Calculated properties

Formula  Symmetry  Case  Functional  Remark  Highest phonon wavenumber at q = 0 (without LO–TO splitting) [cm⁻¹]
Cu2ZnSnS2Te2  Fmm2  P = 8 GPa  LDA  without LO-TO splitting  355
rock salt indium monotelluride  -  (111)-plane biaxial strain: -1.2%  r²SCAN  without LO-TO splitting  86